Calculated properties

r2SCAN predicts that Cr migration by the interstitial mechanism in Ta2C (P-3m1) has a Bader charge of Cr in the lowest-energy configuration of -0.95 e, a magnetic moment of Cr in the lowest-energy state of 0 μB, a defect relaxation volume in the ground state of 15.6 Å3, a closest Cr-Ta contact in the lowest-energy structure of 2.35 Å and a closest Cr-C contact in the lowest-energy structure of 2.41 Å.